First-principles data

| crystal | system | method | remark | QTAIM charge of the reacting Cl atom at the transition state [e] |
|---|---|---|---|---|
| clean (110) facet of Mo | reaction MoO2Cl2 → MoO2Cl* + Cl* at a full inhibitor layer of trimethoxy(propyl)silane (bound by Si(nPr)(OMe)3 → SiC5H13O2* + CH2O* + ½ H2; 2.0 per nm²), less one molecule per cell,, 1.54 nm² periodic slab model | r2SCAN+rVV10 | an unconfirmed saddle | -0.65 |